DFT results

## RuCu (space group P-6m2)
PET-MAD-S 1.6 (machine-learned potential) results
formation energy from the elements: 0.29 eV/atom

## NiRhRu$_2$ (space group P3m1, trigonal)
r²SCAN results
formation energy from the elements: 0.06 eV/atom

## ordered LiAl$_{0.5}$Ga$_{0.5}$Te$_2$ (space group I$\bar{4}$, tetragonal)
DFT-LDA results
formation energy from the elements: -0.64 eV/atom

## ordered Ta$_{0.5}$Nb$_{0.5}$N (space group P$\bar{6}$m2, hexagonal), (2+2) SL
r²SCAN results
formation energy from the elements: -1.34 eV/atom

## AgRu$_2$W (space group Fm$\bar{3}$m, cubic)
GGA-PBE results
formation energy from the elements: 0.37 eV/atom

## CdSe (space group Fm-3m)
PET-MAD-S 1.6 (machine-learned potential) results
formation energy from the elements: -0.66 eV/atom
experimental value: CdSe (hexagonal, P63mc): formation enthalpy = -144.8 kJ/mol (298 K)

## IrAl$_2$ (space group P4/mmm, tetragonal)
MACE-MPA-0 (machine-learned potential) results
formation energy from the elements: -0.68 eV/atom

## ordered Sc$_{0.5}$Al$_{0.5}$YN$_2$ (space group Cmmm, orthorhombic)
DFT-LDA results
formation energy from the elements: -1.75 eV/atom

## AlTa$_2$Ti (space group P4/mmm, tetragonal)
r²SCAN results
formation energy from the elements: -0.07 eV/atom

## KN3 (space group R-3m)
rVV10 results
remark: doubtful: it includes the strain energy of another functional's geometry
formation energy from the elements: -0.16 eV/atom
experimental value: KN3 (I4/mcm): formation enthalpy = -0.33 kcal/mol, or -0.00358 eV/atom

## CuAuInSb (space group P3m1, trigonal)
GGA-PBEsol results
formation energy from the elements: -0.12 eV/atom

## TiMoHf$_2$N$_4$ (space group I4/mmm, tetragonal)
GGA-PBEsol results
formation energy from the elements: -1.48 eV/atom

## Pb$_2$AgLa (space group P4/nmm, tetragonal)
GGA-PBEsol results
formation energy from the elements: -0.39 eV/atom

## YScN$_2$ (space group R3m, rhombohedral)
GGA-PBE results
formation energy from the elements: -1.50 eV/atom

## Mo$_2$Nb (space group P$\bar{3}$m1, trigonal)
PET-MAD-S 1.6 (machine-learned potential) results
formation energy from the elements: -0.05 eV/atom

## Ti$_3$SiCN$_3$ (space group P4mm, tetragonal)
GGA-PBEsol results
formation energy from the elements: -1.24 eV/atom

## TiSb$_2$ (space group I4/mcm, tetragonal)
GGA-PBEsol results
formation energy from the elements: -0.47 eV/atom

## TiSiC$_2$ (space group P$\bar{4}$m2, tetragonal)
GGA-PBE results
remark: doubtful: it includes the strain energy of another functional's geometry
formation energy from the elements: -0.05 eV/atom

## InCu$_2$Hf (space group Fm$\bar{3}$m, cubic)
GGA-PBEsol results
formation energy from the elements: -0.21 eV/atom

## Ti2VCN2 (space group I4/mmm)
GGA-PBEsol results
formation energy from the elements: -1.44 eV/atom

## Ti$_2$CO (space group R$\bar{3}$m, rhombohedral)
MACE-MPA-0 (machine-learned potential) results
formation energy from the elements: -1.88 eV/atom

## ZrTiN2 (space group R-3m)
r²SCAN results
formation energy from the elements: -1.93 eV/atom

## LiYGe (space group P6$_3$mc, hexagonal)
PET-OMat-S (machine-learned potential) results
formation energy from the elements: -0.72 eV/atom

## CuRuW$_2$ (space group I4/mmm, tetragonal)
GGA-PBE results
formation energy from the elements: 0.26 eV/atom

## ordered Ga$_{0.5}$Al$_{0.5}$P (space group P3m1, trigonal)
r²SCAN results
formation energy from the elements: -0.62 eV/atom

## WVCP (space group R3m, rhombohedral)
GGA-PBE results
formation energy from the elements: -0.36 eV/atom

## PdSe (space group P63/mmc)
PET-OMat-S (machine-learned potential) results
formation energy from the elements: -0.26 eV/atom

## InAlCdSe$_4$ (space group I$\bar{4}$, tetragonal)
PET-OMAD-S (machine-learned potential) results
formation energy from the elements: -0.65 eV/atom

## In$_3$P$_2$N (space group I$\bar{4}$m2, tetragonal)
DFT-LDA results
formation energy from the elements: -0.09 eV/atom

## AuCuSn2 (space group P-3m1)
PET-MAD-S 1.6 (machine-learned potential) results
formation energy from the elements: -0.07 eV/atom

## WRe (space group Pm-3m)
r²SCAN results
formation energy from the elements: 0.07 eV/atom

## ordered Ge$_{0.5}$Si$_{0.5}$C (space group P$\bar{4}$m2, tetragonal)
PET-OMAD-S (machine-learned potential) results
formation energy from the elements: 0.06 eV/atom